Calculated properties

Task: estimate the binary-encounter-Bethe (BEB) theory on G0W0 levels//ωB97X-D3(BJ) result for gaseous Re(OMe) (name: methoxorhenium) (remark: not checked against measurements).
Answer: electron-impact ionization rate coefficient (Maxwellian electrons, kT = 2 eV) 1.2e-15 m³/s, electron-impact ionization rate coefficient (Maxwellian electrons, kT = 3 eV) 6.1e-15 m³/s, electron-impact ionization rate coefficient (Maxwellian electrons, kT = 5 eV) 2.7e-14 m³/s and electron-impact ionization rate coefficient (Maxwellian electrons, kT = 10 eV) 1.1e-13 m³/s

Q: What does binary-encounter-Bethe (BEB) theory on G0W0 levels//ωB97X-D3(BJ) give for gaseous InMe(OMe)2 (name: dimethoxo(methyl)indium) (remark: not checked against measurements)?
A: The electron-impact ionization rate coefficient (Maxwellian electrons, kT = 2 eV) is 4.1e-16 m³/s, the electron-impact ionization rate coefficient (Maxwellian electrons, kT = 3 eV) is 3.3e-15 m³/s, the electron-impact ionization rate coefficient (Maxwellian electrons, kT = 5 eV) is 2.2e-14 m³/s and the electron-impact ionization rate coefficient (Maxwellian electrons, kT = 10 eV) is 1.1e-13 m³/s.

Q: What does binary-encounter-Bethe (BEB) theory on G0W0 levels//ωB97X-D3(BJ) give for gaseous NiH (name: nickel monohydride) (remark: not checked against measurements)?
A: The electron-impact ionization rate coefficient (Maxwellian electrons, kT = 2 eV) is 2.5e-16 m³/s, the electron-impact ionization rate coefficient (Maxwellian electrons, kT = 3 eV) is 1.6e-15 m³/s, the electron-impact ionization rate coefficient (Maxwellian electrons, kT = 5 eV) is 8.1e-15 m³/s and the electron-impact ionization rate coefficient (Maxwellian electrons, kT = 10 eV) is 3.5e-14 m³/s.

Task: estimate the binary-encounter-Bethe (BEB) theory on G0W0 levels//ωB97X-D3(BJ) result for gaseous InMe2(SH) (name: dimethyl(sulfanyl)indium) (remark: not checked against measurements).
Answer: electron-impact ionization rate coefficient (Maxwellian electrons, kT = 2 eV) 5.9e-16 m³/s, electron-impact ionization rate coefficient (Maxwellian electrons, kT = 3 eV) 4.3e-15 m³/s, electron-impact ionization rate coefficient (Maxwellian electrons, kT = 5 eV) 2.5e-14 m³/s and electron-impact ionization rate coefficient (Maxwellian electrons, kT = 10 eV) 1.2e-13 m³/s